Computed values

We ran HSE06+rVV10 on r²SCAN+rVV10 geometries on a single W adatom on suspended graphene containing a triple vacancy (remark: not checked against measurements; may not be converged; leaving the opening costs more) and found that its permeation barrier across the sheet, referenced to the landing site is 0.24 eV.

When one Ga atom on free-standing monolayer 1H-MoS2 with a vacancy of one Mo and three of its S neighbours (cut from the upper face) is calculated with RPBE on r²SCAN+rVV10 geometries (remark: not checked against measurements; a trap on the path costs more to leave; from below, a trap on the path costs more to leave; leaving the opening costs more), the penetration barrier from above, relative to the landing site is 0.28 eV and the Eb(bottom→top) through the sheet, referenced to the landing site is 0.25 eV.

We ran rev-vdW-DF2 on r²SCAN+rVV10 geometries on one Ca atom on free-standing monolayer h-BN with a single B vacancy whose 3 rim atoms are replaced by O (remark: not checked against measurements) and found that its permeation barrier across the sheet, referenced to the landing site is 2.70 eV.

When Mg single atom + V_Se(top) + V_Se(bottom), nearest pair, in free-standing 1T-PtSe₂ monolayer is calculated with rev-vdW-DF2 on r²SCAN+rVV10 geometries (remark: not checked against measurements; leaving the opening costs more), the permeation barrier across the sheet, referenced to the landing site is 1.05 eV.

We ran RPBE on r²SCAN+rVV10 geometries on one Pt atom on free-standing pristine monolayer 1T-PtS2 (remark: not checked against measurements) and found that its permeation barrier across the sheet, referenced to the landing site is 3.18 eV.

When a lone Hf adatom on suspended monolayer graphene with a Stone-Wales defect is calculated with r²SCAN+rVV10 (remark: not checked against measurements), the permeation barrier across the sheet, referenced to the landing site is 3.32 eV.

When lone potassium adatom on suspended monolayer graphene with a subnanometre one-ring pore (six C atoms removed) whose 6 edge atoms are each capped by one fluorine atom is calculated with HSE06+rVV10 on r²SCAN+rVV10 geometries (remark: not checked against measurements), the permeation barrier across the sheet, referenced to the landing site is 2.05 eV.

When single Na atom on freestanding pristine monolayer 1H-MoS₂ is calculated with RPBE on r²SCAN+rVV10 geometries (remark: not checked against measurements), the permeation barrier across the sheet, referenced to the landing site is 8.15 eV.

When lone cesium adatom on suspended monolayer graphene with a subnanometre one-ring pore (six C atoms removed) whose 6 edge atoms are each capped by one fluorine atom is calculated with HSE06+rVV10 on r²SCAN+rVV10 geometries (remark: not checked against measurements), the permeation barrier across the sheet, referenced to the landing site is 3.54 eV.

When a lone platinum (Pt) atom on free-standing pristine monolayer h-BN, lattice stretched 4% in both in-plane directions is calculated with RPBE on r²SCAN+rVV10 geometries (remark: not checked against measurements), the permeation barrier across the sheet, referenced to the landing site is 4.84 eV.

When one Zr atom on free-standing pristine monolayer 1T-ZrS2 is calculated with rev-vdW-DF2 on r²SCAN+rVV10 geometries (remark: not checked against measurements), the permeation barrier across the sheet, referenced to the landing site is 2.22 eV.

When Cr single atom + V_S(top) + V_S(bottom), nearest pair, in free-standing 1T-TiS₂ monolayer is calculated with RPBE on r²SCAN+rVV10 geometries (remark: not checked against measurements; the empty opening is metastable; assumes that the spin changes freely), the permeation barrier across the sheet, referenced to the landing site is 1.22 eV.

We ran r²SCAN+rVV10 on one W atom on substrate-free monolayer 1H-MoSe₂ with a Mo-centred vacancy including three of its first-shell Se atoms (cut from the top face) (remark: not checked against measurements; assumes that the spin changes freely; leaving the opening costs more) and found that its penetration barrier from above, relative to the landing site is 2.12 eV and its Eb(bottom→top) through the sheet, referenced to the landing site is 2.22 eV.

We ran rev-vdW-DF2 on r²SCAN+rVV10 geometries on one K atom on free-standing monolayer 1H-WSe2 with O in place of one Se of the upper face (remark: not checked against measurements) and found that its penetration barrier from above, relative to the landing site is 7.90 eV and its Eb(bottom→top) through the sheet, referenced to the landing site is 7.31 eV.

We ran RPBE on r²SCAN+rVV10 geometries on one Mo atom on free-standing monolayer 1H-MoS2 with Re in place of one Mo (remark: not checked against measurements; a trap on the path costs more to leave; assumes that the spin changes freely) and found that its permeation barrier across the sheet, referenced to the landing site is 1.91 eV.

We ran HSE06+rVV10 on r²SCAN+rVV10 geometries on single Al atom on freestanding pristine monolayer ZrS₂ in the 1T phase (remark: not checked against measurements; may not be converged) and found that its permeation barrier across the sheet, referenced to the landing site is 2.69 eV.

We ran r²SCAN+rVV10 on a single Cu adatom on suspended graphene containing a triple vacancy (remark: not checked against measurements; the atom falls into the opening, which then holds it; leaving the opening costs more) and found that its permeation barrier across the sheet, referenced to the landing site is 0.00 eV.

We ran RPBE on r²SCAN+rVV10 geometries on single Al atom on freestanding 1H-WS₂ monolayer with an S divacancy formed by removing the top and bottom S atoms of one column (remark: not checked against measurements; assumes that the spin changes freely) and found that its permeation barrier across the sheet, referenced to the landing site is 3.39 eV.

When single Mn atom on freestanding pristine monolayer HfS₂ in the 1T phase is calculated with RPBE on r²SCAN+rVV10 geometries (remark: not checked against measurements), the permeation barrier across the sheet, referenced to the landing site is 2.75 eV.

We ran r²SCAN+rVV10 on rev-vdW-DF2 geometries on isolated Fe atom on defective free-standing ML 1H-NbS₂ (one V_S, upper S sublayer) (remark: not checked against measurements; a trap on the path costs more to leave; assumes that the spin changes freely; noisy, as this method makes the sheet falsely magnetic) and found that its penetration barrier from above, relative to the landing site is 1.99 eV and its Eb(bottom→top) through the sheet, referenced to the landing site is 2.31 eV.

We ran rev-vdW-DF2 on r²SCAN+rVV10 geometries on single Pt atom on freestanding pristine monolayer 1H-MoSe₂ (remark: not checked against measurements; the top is a crossing of two electronic states; assumes that the spin changes freely) and found that its permeation barrier across the sheet, referenced to the landing site is 2.38 eV.

When one V atom on free-standing monolayer 1T-SnS2 with two S vacancies, one in each face and as close as they can be is calculated with HSE06+rVV10 on r²SCAN+rVV10 geometries (remark: not checked against measurements; may not be converged; a trap on the path costs more to leave; assumes that the spin changes freely), the permeation barrier across the sheet, referenced to the landing site is 0.96 eV.

We ran rev-vdW-DF2 on r²SCAN+rVV10 geometries on one Rh atom on free-standing pristine monolayer 1H-MoS2, at 2% biaxial tension (remark: not checked against measurements) and found that its permeation barrier across the sheet, referenced to the landing site is 2.82 eV.

When a single Co adatom on suspended graphene with one C vacancy, biaxially stretched by 6% is calculated with HSE06+rVV10 on r²SCAN+rVV10 geometries (remark: not checked against measurements; leaving the opening costs more), the permeation barrier across the sheet, referenced to the landing site is 1.23 eV.